Relaxed structures from a DFT study of an O vacancy near the interface of orthorhombic HfO2(100) on amorphous SiO2

They can include metastable forms and reference structures, such as a clean host or a free molecule. Learned potentials proposed many of the starting structures, and made any amorphous part.

A periodic cell (Hf100O347Si74, charge +2), relaxed in HSE06:
521
Lattice="11.312 11.2991 0 -11.2096 11.2991 0 0 0 25.829" pbc="T T T"
O -0.098 10.209 0.042
O -1.571 19.262 0.007
O -0.038 21.514 0.014
O 2.878 5.993 0.127
O -4.461 12.375 0.148
O 2.922 17.315 0.103
O -6.305 7.645 0.204
O 4.936 7.651 0.223
O 6.744 12.389 0.174
O 0.366 6.747 0.281
O -3.998 8.842 0.262
O 7.235 8.847 0.281
O 9.31 13.227 0.321
O 0.404 18.069 0.291
O -8.811 10.921 0.355
O 2.444 10.901 0.389
O -1.915 13.233 0.356
O -6.338 15.438 0.446
O 4.886 15.431 0.434
Hf -8.807 13.123 0.932
Hf -2.179 4.114 0.961
Hf 1.099 4.95 0.953
Hf -7.706 9.289 1.042
Hf 2.442 13.126 0.95
Hf -2.124 15.421 0.981
Hf 1.151 16.272 0.964
Hf 3.542 9.275 1.076
Hf 0.001 8.545 1.166
Hf -4.443 10.678 1.242
Hf 0.035 19.865 1.171
Hf 4.61 5.878 1.278
Hf 6.791 10.686 1.265
Hf 4.657 17.18 1.257
Hf -3.055 7.357 1.371
Hf -0.778 11.89 1.444
Hf 10.47 11.902 1.415
Hf -5.319 14.084 1.365
Hf 5.909 14.094 1.372
Hf -3.025 18.67 1.401
O -0.384 3.697 1.849
O -2.498 10.697 1.758
O 8.746 10.709 1.751
O -6.982 12.887 1.771
O 4.261 12.891 1.798
O -4.706 6.167 1.855
O 1.857 8.403 1.894
O -0.333 15.023 1.874
O -4.67 17.479 1.894
O 1.91 19.73 1.863
O 0.938 1.08 2.423
O -5.946 10.04 2.366
O 5.307 10.04 2.405
O -3.538 14.615 2.446
O 7.715 14.614 2.434
O 2.061 14.669 2.449
O 2.021 3.372 2.455
O -1.37 7.887 2.528
O 0.99 12.378 2.459
O -1.33 19.198 2.543
O -2.4 5.581 2.567
O -7.106 7.857 2.609
O 3.228 16.849 2.606
O -2.369 16.889 2.591
O -0.224 21.481 2.65
O 3.213 5.549 2.656
O 4.151 7.863 2.651
O -0.257 10.165 2.674
O -4.747 12.301 2.735
O 6.501 12.304 2.734
O 0.726 6.113 2.937
O 0.76 17.436 2.931
O -3.773 8.617 2.971
O 7.473 8.628 2.998
O -8.245 10.675 2.991
O 3.01 10.664 3.03
O 5.333 15.294 3.041
O -1.491 1.615 3.104
O -1.438 12.912 3.126
O -5.916 15.266 3.062
Hf 0.26 2.824 3.599
Hf -4.231 5.085 3.623
Hf 2.419 7.279 3.61
Hf -6.63 11.79 3.567
Hf 4.631 11.793 3.601
Hf 0.303 14.127 3.615
Hf 2.463 18.59 3.574
Hf -2.018 9.638 3.691
Hf 9.228 9.65 3.689
Hf -4.188 16.382 3.656
Hf -5.622 8.538 3.917
Hf -10.007 10.819 3.936
Hf 3.43 4.041 4.02
Hf -0.985 6.263 4.004
Hf 5.628 8.541 3.966
Hf 1.26 10.818 3.979
Hf -3.288 13.1 4.028
Hf 7.967 13.096 4.006
Hf 3.458 15.344 3.988
Hf -0.953 17.573 4.008
O -0.95 4.215 4.515
O -5.463 6.488 4.46
O 5.796 6.485 4.505
O 1.261 8.731 4.514
O -3.177 11.04 4.527
O 8.076 11.049 4.535
O -7.707 13.249 4.46
O 3.538 13.254 4.471
O -0.906 15.524 4.531
O 1.303 20.041 4.482
O 0.514 1.26 4.981
O -1.712 8.054 5.035
O -6.2 10.301 4.977
O 5.044 10.302 5.019
O 0.568 12.567 5.025
O 7.319 14.848 5.048
O -1.682 19.365 5.04
O 2.743 5.786 5.127
O -3.936 14.847 5.069
O 2.791 17.093 5.079
O -2.826 5.795 5.181
O -7.336 8.038 5.202
O 1.719 14.824 5.215
O -2.782 17.1 5.214
O -0.536 21.621 5.223
O 1.686 3.512 5.259
O 3.928 8.037 5.264
O -0.585 10.319 5.255
O 6.208 12.583 5.312
O -5.019 12.582 5.368
O -4.326 8.776 5.647
O 0.181 6.487 5.736
O 6.919 8.781 5.689
O -8.794 11.036 5.674
O 2.456 11.029 5.728
O 9.182 13.321 5.739
O 4.696 15.537 5.713
O 0.225 17.808 5.716
O -2.066 13.32 5.758
O -6.553 15.539 5.757
Hf -4.418 10.81 6.243
Hf -8.915 13.05 6.237
Hf 4.6 17.603 6.23
Hf 0.122 19.884 6.23
Hf -2.206 4.064 6.254
Hf 4.544 6.308 6.282
Hf 0.09 8.577 6.252
Hf 6.809 10.835 6.263
Hf 2.346 13.079 6.261
Hf -2.143 15.365 6.285
Hf -7.624 9.616 6.541
Hf -3.164 7.384 6.557
Hf 3.631 9.622 6.616
Hf -0.875 11.92 6.587
Hf 10.354 11.901 6.551
Hf 5.871 14.156 6.637
Hf 1.403 16.403 6.632
Hf -3.127 18.691 6.583
Hf 1.367 5.098 6.675
Hf -5.379 14.156 6.685
O -0.374 3.954 7.15
O -4.863 6.202 7.082
O -4.825 17.512 7.14
O 1.963 19.823 7.104
O 1.913 8.498 7.161
O -2.628 10.816 7.184
O 8.626 10.774 7.164
O -7.123 13.049 7.19
O 4.158 13.023 7.188
O -0.308 15.254 7.169
O 0.798 1.139 7.526
O -1.392 7.917 7.623
O -5.885 10.196 7.594
O 5.384 10.188 7.641
O 0.88 12.426 7.589
O -1.354 19.238 7.623
O 3.144 5.632 7.726
O -3.613 14.723 7.707
O 7.648 14.716 7.693
O 3.187 16.939 7.66
O -2.512 5.653 7.8
O -6.999 7.935 7.794
O -0.262 10.163 7.805
O -2.461 16.965 7.822
O -0.216 21.469 7.774
O 4.255 7.933 7.883
O 2.038 14.672 7.914
O 6.54 12.439 7.953
O 1.946 3.405 8.059
O -4.76 12.47 8.052
O -3.754 8.539 8.277
O -8.208 10.78 8.309
O 0.818 17.554 8.321
O -1.558 1.722 8.396
O 0.777 6.227 8.371
O 7.494 8.509 8.356
O 3.061 10.766 8.384
O -1.461 13.041 8.413
O 5.282 15.236 8.406
O -5.986 15.237 8.51
Hf -2.054 9.69 8.844
Hf 9.193 9.691 8.843
Hf 2.542 18.704 8.825
Hf 0.091 2.848 8.879
Hf -4.353 5.188 8.851
Hf 2.509 7.375 8.9
Hf -6.558 11.904 8.903
Hf 4.762 11.919 8.929
Hf 0.247 14.168 8.926
Hf -4.294 16.515 8.894
Hf -10.053 10.788 9.095
Hf 1.212 10.765 9.143
Hf -1.083 6.38 9.15
Hf -5.585 8.663 9.197
Hf -1.031 17.707 9.158
Hf 5.674 8.633 9.312
Hf -3.267 13.188 9.326
Hf 7.912 13.212 9.324
Hf 3.46 15.318 9.325
Hf 3.405 4.009 9.422
O -5.584 6.579 9.64
O 1.264 20.042 9.627
O 1.215 8.714 9.668
O -0.988 4.314 9.82
O 5.631 6.525 9.753
O -0.89 15.66 9.799
O 0.677 1.254 10.009
O -2.972 11.199 9.97
O 8.269 11.216 9.979
O 3.58 13.245 9.99
O -7.634 13.257 10.008
O 0.692 12.505 10.095
O -1.678 8.125 10.204
O -6.074 10.426 10.189
O 5.144 10.416 10.222
O 2.779 17.124 10.226
O -1.644 19.448 10.22
O -2.895 5.95 10.344
O -3.86 14.995 10.338
O -0.524 21.657 10.306
O 2.723 5.809 10.354
O -0.59 10.33 10.351
O 7.297 15 10.37
O -2.825 17.263 10.38
O -7.385 8.183 10.456
O 3.885 8.147 10.592
O 6.203 12.736 10.597
O 1.665 14.832 10.605
O -4.236 8.905 10.846
O -4.909 12.706 10.819
O 1.717 3.545 10.939
O -0.038 6.521 11.025
O 6.952 8.91 10.982
O 4.687 15.618 11.031
O 0.076 17.854 10.997
O -2.191 2.211 11.145
O -8.928 10.839 11.05
O 2.238 10.777 11.148
O -2.023 13.532 11.101
O -6.58 15.551 11.244
Hf -2.299 4.276 11.445
Hf 0.129 8.62 11.425
Hf 4.502 17.713 11.373
Hf 0.177 19.949 11.397
Hf -9.075 12.846 11.478
Hf 2.216 12.841 11.492
Hf -2.125 15.591 11.46
Hf 4.406 6.359 11.551
Hf -4.496 10.786 11.625
Hf 9.891 11.674 11.615
Hf 6.655 10.911 11.658
Hf -1.254 11.733 11.658
Hf -3.023 7.532 11.77
Hf 1.322 16.579 11.834
Hf -3.004 18.839 11.835
Hf -5.137 14.382 11.939
Hf 1.205 5.311 11.958
O -4.902 6.437 12.117
Hf 5.904 14.336 12.074
O -4.849 17.615 12.172
O 1.816 8.075 12.273
Hf 3.298 9.424 12.324
Hf -7.898 9.498 12.256
O 1.884 19.578 12.255
O 0.223 1.494 12.469
O -0.523 4.013 12.511
O -0.355 15.319 12.498
O 8.38 11.013 12.591
O -2.872 11.228 12.612
O 0.347 12.805 12.593
O 3.106 17.172 12.811
O -2.53 5.826 12.941
O -1.418 8.187 12.861
O -0.312 10.298 12.911
O -1.331 19.476 12.853
O -0.276 21.62 12.875
O -6.129 10.792 12.969
O 3.478 12.317 12.965
O -2.395 17.124 12.957
O 3.018 5.585 13.115
O -6.636 7.89 13.067
O 5.107 10.348 13.058
O -8.038 12.556 13.129
O 6.091 12.553 13.102
O 4.606 7.655 13.235
O 1.958 14.625 13.241
O -3.619 15.098 13.155
O 7.426 15.163 13.179
Si -0.098 2.75 13.389
O -4.014 8.432 13.401
Si 0.356 14.193 13.396
Si -5.17 7.356 13.489
O -5.622 13.308 13.473
Si 6.11 7.158 13.6
O 7.281 8.213 13.566
O 4.581 14.734 13.559
O 0.893 17.197 13.741
O 0.715 5.861 13.839
Si 4.793 11.81 13.764
Si -6.643 12.119 13.818
Si -0.973 9.284 14.001
Si -0.891 20.582 13.973
O 1.278 3.116 14.137
Si -3.533 5.215 14.08
O -8.502 9.908 14.115
Si -3.32 16.431 14.115
O 2.659 9.769 14.182
Si 2.362 17.475 14.298
Si 3.216 14.845 14.367
O -1.15 2.287 14.522
Si 2.163 6.003 14.5
O -4.801 6.161 14.56
O -4.696 17.213 14.606
O 0.264 8.676 14.826
O -0.202 14.002 14.846
O 0.4 20.067 14.778
O 9.199 9.614 15.092
O -2.117 9.703 15.066
O 2.968 16.233 15.147
Si 1.968 20.29 15.124
Si 1.835 8.857 15.21
O 2.626 18.802 15.16
O 2.498 7.372 15.261
O -2.671 5.029 15.438
O 4.761 11.969 15.39
O 2.884 13.685 15.448
O -6.646 12.008 15.452
O -2.441 16.289 15.454
Si 1.735 3.391 15.644
O 2.308 4.865 15.714
O 0.23 0.377 15.869
Si -0.686 1.669 15.928
O 0.436 11.607 15.943
Si -0.162 13.082 16.172
O -8.567 13.541 16.178
Si 4.108 13.135 16.342
O -2.025 7.477 16.366
O -1.67 18.669 16.421
O 5.086 14.443 16.484
O 0.305 2.991 16.614
Si -2.198 9.082 16.575
O -9.444 9.682 16.61
O -1.707 12.879 16.586
Si -7.084 13.076 16.581
O -6.205 14.446 16.638
Si -1.997 20.249 16.585
Si -2.041 5.911 16.65
O 1.732 9.495 16.714
Si -1.767 17.083 16.706
O 9.334 12.701 16.784
O -0.56 5.305 16.968
O -0.367 16.347 17.045
Si 0.517 10.48 17.129
Si 0.598 21.86 17.074
O 0.636 13.947 17.275
O -3.713 14.379 17.271
O -0.768 21.015 17.344
O 7.788 9.144 17.379
O -3.608 9.324 17.382
O -0.917 9.714 17.353
O 7.484 14.446 17.381
Si 5.987 14.933 17.727
O 3.668 12.721 17.849
Si -2.508 13.49 17.842
Si -5.143 14.902 17.775
Si -0.288 4.036 17.907
Si 8.626 13.525 17.977
O -2.737 5.588 18.052
O -7.234 12.499 18.084
Si -0.112 15.127 18.092
O -5.09 16.48 18.143
O 6.03 16.517 18.08
O -2.562 16.88 18.081
O -10.405 11.476 18.383
O -1.467 3.157 18.533
O 0.809 11.331 18.476
O -3.108 12.278 18.704
O -1.472 14.428 18.666
Si -4.043 5.869 18.937
Si 7.104 8.905 18.857
Si -4.273 8.999 18.86
O 8.022 12.456 18.98
O 5.494 14.123 19.02
Si -3.84 17.113 19.002
O 0.764 4.348 19.054
O -5.507 14.106 19.131
O -4.027 7.444 19.152
O -5.869 9.123 19.226
O 5.497 9.06 19.154
O 7.352 7.384 19.285
Si 4.219 13.182 19.324
O 0.779 15.621 19.314
Si -6.711 13.105 19.497
O 1.347 6.864 19.586
O 1.332 18.209 19.646
O 7.856 9.936 19.844
O -3.512 9.961 19.904
Si -10.86 11.007 19.875
O 0.731 20.735 19.866
O 0.602 9.326 19.97
Si 0.327 10.901 19.957
O 10.106 11.29 20.014
Si -2.782 11.391 20.007
Si 8.526 11.37 20.069
O 4.715 11.878 20.107
Si 1.202 5.392 20.232
O -1.221 11.168 20.16
O -3.886 5.12 20.345
Si 1.237 16.748 20.341
O 3.119 8.688 20.38
O -6.156 11.885 20.355
O 3.266 13.976 20.382
O -3.711 16.36 20.421
Si 1.584 8.192 20.493
O -8.179 8.671 20.507
O -7.772 13.886 20.453
Si 1.573 19.55 20.52
Si 4.722 8.789 20.577
Si -6.578 8.767 20.663
O 2.627 4.984 20.804
O 2.708 16.439 20.902
O 1.086 11.702 21.114
O -10.12 11.773 21.069
O 5.117 15.581 21.244
O -6.127 15.756 21.209
O -6.003 7.402 21.324
O 5.239 7.453 21.33
O -3.248 12.207 21.292
Si 3.612 3.893 21.426
Si 3.581 15.207 21.427
O 0.208 5.463 21.518
O 8.126 11.972 21.478
Si 6.631 15.881 21.644
O 0.239 16.833 21.616
O 5.087 9.944 21.655
Si 4.733 11.506 21.687
Si -4.611 15.935 21.694
O -6.214 9.851 21.815
Si -6.411 11.437 21.889
O 1.052 7.876 21.993
O 0.925 19.319 21.991
O 7.368 14.518 22.082
O -4.064 14.542 22.272
O 3.326 11.742 22.38
O -7.888 11.757 22.379
Si 7.312 12.95 22.427
Si 1.748 11.94 22.55
Si -9.465 11.976 22.522
O 5.794 12.42 22.492
Si -3.94 12.96 22.497
Si 0.465 6.546 22.728
O -4.741 5.703 22.814
O -5.36 12.246 22.808
O -4.669 17.09 22.831
Si 0.451 17.963 22.764
Si -5.75 6.976 22.871
Si 5.492 7.03 22.873
O 3.391 3.704 23.023
O 3.349 14.988 23.018
O 1.428 2.152 23.11
O 1.416 13.406 23.147
O -0.883 6.665 23.608
O 4.106 6.697 23.619
O -10.012 10.902 23.618
O 4.17 17.979 23.617
O -5.022 8.157 23.732
O 6.181 8.234 23.733
O 1.243 10.857 23.654
O 1.671 17.624 23.747
O -0.888 18.028 23.655
O 1.64 6.184 23.764
O -2.991 12.778 23.798
O 8.114 12.775 23.814
Si 2.53 2.858 24.111
Si 2.523 14.138 24.122
Si 2.82 6.935 24.609
Si 2.888 18.27 24.596
O -7.885 13.043 24.94
O 3.343 13.038 24.952
O 2.643 8.453 25.135
O 2.745 19.793 25.112
Si -1.095 6.397 25.214
Si -5.361 8.664 25.208
Si 5.87 8.684 25.23
Si 1.145 11.048 25.236
Si -10.116 11.067 25.206
Si -1.069 17.718 25.248
Si -3.262 13.239 25.292
Si 7.931 13.248 25.304
O 1.879 3.563 25.48
O -0.613 4.76 25.512
O 1.898 14.864 25.491
O -0.573 16.083 25.528
O -6.031 10.092 25.58
O 5.197 10.103 25.622
O 0.579 1.228 25.735
O -3.787 14.723 25.651
O 7.439 14.74 25.661
O -2.645 5.866 25.781
O -1.595 7.942 25.799
O 0.633 12.51 25.763
O -2.612 17.178 25.817
